Simulation summary

Task: estimate the r2SCAN on r2SCAN+rVV10 geometries result for a surface Rh atom (bonded to 9 Rh, and to Cl and Zr of the adsorbate; 0.1 Å above the adsorbate-free surface's top heavy atom; one of 3 alike) beside intact adsorbed ZrCl4 on adsorbate-free Rh(111) (coverage 1.01 per nm²).
Answer: net Bader charge of the rhodium atom in the ground state 0.04 e, Q$_{Bader}$ of Rh (final state, incl. core-hole charge) -0.07 e and spread of the Rh 3d5/2 initial-state shifts across like atoms (highest minus lowest) 0.06 eV